Simulation summary

## diamond cubic elemental silicon (Fd-3m), Te–vacancy pair (Te_Si–Vac_Si), net magnetization 2 μB (q = 0), 1 μB (q = -1)
HISS results
remark: the spin is unsure; such barriers missed their lab check, and real ones can be far lower
classical capture barrier from the configuration-coordinate curves (electron capture at charge 0): 0.00 eV
Marcus capture barrier (electron capture at charge 0): 0.00 eV
Marcus capture barrier (hole capture at charge -1): 1.52 eV

## α-aluminum(III) oxide (R-3c), interstitial Au (Au_i), net magnetization 1 μB (q = 0), 0 μB (q = -1)
HSE06 hybrid DFT results
remark: one charge is never the lowest (negative U); one vibration describes it poorly; such barriers missed their lab check, and real ones can be far lower
classical capture barrier from the configuration-coordinate curves (electron capture at charge 0): 0.62 eV
Marcus capture barrier (electron capture at charge 0): 0.19 eV
Marcus capture barrier (hole capture at charge -1): 2.35 eV